When CoSr4N3 [C2/m] is calculated with DFT-r2SCAN, the D_calc is 4.27 g/cc, the energy above the convex hull of competing phases is 34 meV/atom, the E_coh per atom is 3.94 eV per atom and the electronic density of states at the Fermi level N(E_F) is 0.17 per eV per atom.
We ran DFT-r2SCAN on Ti3CrC [P-4m2] and found that its ΔH_f is -0.4 eV per atom.
We ran r2SCAN+rVV10 on the (0 1 -1) surface plane of Cs8O5N9SeF [P1] (remark: perhaps lowered by a distortion) and found that its surface energy is 0.2 J/m^2.
We ran DFT-r2SCAN on ScGe3N5 [Pbca] and found that its ΔH_f is -0.6 eV per atom.